Calculated properties

We ran HISS on a substitutional P at the Si dangling-bond site (three N neighbours) near the interface between Si₃N₄ and the polar faces of GaN (amorphous Si₃N₄ on GaN(0001̄) (N face), interface no. 2, 5.1 Å from the interface into the Si₃N₄) (remark: one site in one model; not checked against measurements) and found that its passivation reaction energy (negative if exothermic) exchanging atoms with black P and Si (Fermi level at mid-gap of GaN) is -0.16 eV.